Simulation summary

r2SCAN predicts that interstitial N at the 30° Shockley partial in Si [Fd-3m] (Burgers vector 1/6⟨112⟩, line along ⟨110⟩, glide plane (111), core structure: glide set, with its core atoms paired along the line, one defect per 15.4 Å of line) has a distance from N to its nearest atom (in the bulk, charge 0) of 1.72 Å, a Löwdin charge of N (in the bulk, charge 0) of -0.94 e, a Hirshfeld moment of N (in the bulk, charge 0) of 0.04 μB and a relaxation volume (in the bulk, charge 0) of 4.6 Å³.
RPBE predicts that interstitial nitrogen at the basal-plane ⟨a⟩-type edge dislocation in Co [P6_3/mmc] (Burgers vector b = 1/3⟨11-20⟩, dislocation line ∥ ⟨1-100⟩, glide plane (0001), defect spacing along the line 8.7 Å) has a distance from N to its nearest atom (in the bulk) of 1.86 Å, a Löwdin charge of N (in the bulk) of -0.92 e and a Hirshfeld moment of N (in the bulk) of 0.01 μB.